compound	space group	method	optical absorption per unit volume of a small spherical particle in water between 400 and 700 nm [μm²/μm³]	optical absorption per unit volume of a small spherical particle in water between 700 and 1350 nm [μm²/μm³]
Sc₂Mg₂AuCd₃	#115	DFT-r2SCAN	17	6.5